r²SCAN gives the 12 O atoms (those within 4 Å of the defect) at an O vacancy (charge 0; the missing O was bonded to 2 In and 2 Zn; nearest metals In at 1.4 Å, Zn at 1.8 Å, In at 2.4 Å, Zn at 2.8 Å and In at 3.8 Å) in InGaZnO4 in the amorphous state (remark: not checked against measurements; a learned potential made the glass) a site-averaged initial-state O 1s CLBE shift relative to the same sites without the defect of -0.01 eV.